DFT results

We ran GGA-PBEsol on D022 Al₃Nb in I4/mmm (at 5 GPa) (remark: doubtful) and found that its room-temperature resistivity is 17.8 micro-ohm cm.